Simulation summary

When Si substituting for Hf (Si_{Hf}) in HZO (Cmmm) is calculated with HSE06 hybrid DFT (remark: this charge state isn't settled), the distance between Si and its nearest neighbor O in the +4 charge state is 1.60 Å, the Δr(Si) from the lattice site, q = +4 is 0.78 Å, the distance between Si and its nearest neighbor O in the +3 charge state is 1.62 Å, the Δr(Si) from the lattice site, q = +3 is 0.68 Å, the distance between Si and its nearest neighbor O in the 0 charge state is 1.86 Å and the Δr(Si) from the lattice site, q = 0 is 0.00 Å.